{"formula": "SnSiO4", "sg": "P21/c", "xc": "rigid-ion Morse (force field)", "volume per atom [Å3/atom]": 10.1}